Simulation summary

r²SCAN+rVV10 run on Cs3TbY2S6 (C2/m) finished: effective hole mass parallel to a = 0.74 m_0, hole effective mass along b = 0.74 m_0, hole effective mass mh* normal to the (001) plane = 4.7 m_0